DFT results

Ca2PdZn2 [C2/m] by PBEsol → cell parameter a 6.800 angstrom, b-axis lattice constant 9.212 angstrom, cell parameter along the c axis 4.586 angstrom, theoretical density 4.967 g/cc, nearest-neighbor distance averaged over all atoms 2.749 angstrom, mean interatomic distance between calcium and its 15 nearest neighbouring atoms 3.338 angstrom
InAlN2 [R3m], +1.5% biaxial strain in the (10-10) plane by r²SCAN → cell parameter a 3.287 angstrom, cell parameter along the c axis 16.67 angstrom, theoretical density 5.354 g/cc, nearest-neighbor distance averaged over all atoms 1.959 angstrom, minimum first-shell distance around In 2.114 angstrom, longest In bond length in the first coordination shell 2.206 angstrom
rhombohedral ordered BaGa0.5Al0.5 [R3m] by PBEsol → cell parameter a 4.436 angstrom, cell parameter along the c axis 27.05 angstrom, theoretical density 4.014 g/cc, nearest-neighbor distance averaged over all atoms 3.030 angstrom
tetragonal Ni2MgSi2 [I4/mmm] by r²SCAN → cell parameter a 3.806 angstrom, cell parameter along the c axis 9.545 angstrom, theoretical density 4.752 g/cc, nearest-neighbor distance averaged over all atoms 2.397 angstrom
orthorhombic tricopper silicide [Pmm2] by PBEsol → cell parameter a 2.641 angstrom, b-axis lattice constant 4.028 angstrom, cell parameter along the c axis 4.370 angstrom, theoretical density 7.815 g/cc, nearest-neighbor distance averaged over all atoms 2.490 angstrom
Mg2HgZn2Te5 [R3m], at 1 GPa by HSE06 → cell parameter a 4.457 angstrom, cell parameter along the c axis 54.79 angstrom, theoretical density 5.380 g/cc, nearest-neighbor distance averaged over all atoms 2.710 angstrom, minimum first-shell distance around Hg 2.786 angstrom, longest Hg bond length in the first coordination shell 2.799 angstrom
WN [Pm-3m] by r²SCAN → cell parameter a 4.108 angstrom, theoretical density 14.21 g/cc, nearest-neighbor distance averaged over all atoms 2.054 angstrom; vs measured: WN (phase not stated): density = 15940 kg/m³
rhombohedral B5P2As2Sb [R3m] by r²SCAN → cell parameter a 3.384 angstrom, cell parameter along the c axis 41.50 angstrom, theoretical density 4.690 g/cc, nearest-neighbor distance averaged over all atoms 2.021 angstrom